- monoclinic Fe3Pt4Ni2 (C2/m, monoclinic): hybrid DFT (HSE06) (remark: doubtful: it includes the strain energy of another functional's geometry) ΔEf -0.46 eV/atom
- monoclinic Zn2Ge2SbP3 (C2, monoclinic): PET-OMat-S (machine-learned potential) ΔEf -0.13 eV/atom
- triclinic Ni2Nb4S8Te3Se (P1, triclinic): rVV10 ΔEf -0.76 eV/atom
- Sc2Hf2BiAs (Imma): hybrid DFT (HSE06) (remark: doubtful: it includes the strain energy of another functional's geometry) ΔEf -0.69 eV/atom
- In5Al2P5Sb2 (R3m): optB88-vdW (remark: doubtful: it includes the strain energy of another functional's geometry) ΔEf -0.23 eV/atom
- Sc3Cu2AgSe6 (P-31m): DFT (LDA) (remark: doubtful: it includes the strain energy of another functional's geometry) ΔEf -1.05 eV/atom
- orthorhombic ScPtAl (Pnma, orthorhombic): DFT (PBEsol) ΔEf -1.14 eV/atom
- monoclinic Mg2Zn8Se2Te5S3 (Pm, monoclinic): PBEsol+D3(BJ) (remark: doubtful: it includes the strain energy of another functional's geometry) ΔEf -0.52 eV/atom